Crystal	Space group	Case	Method	Calculated widest gap in the density of states around EF [eV]	Calculated energy of the lowest unoccupied state relative to the highest occupied state [eV]
HfCaO2F2	R3m, No. 160	-	PBE0@PBE	7.326	7.326
MgInAlO4	R3m	neutral Al-on-In antisite, 28-atom cell	HSE06@PBE	4.083	4.083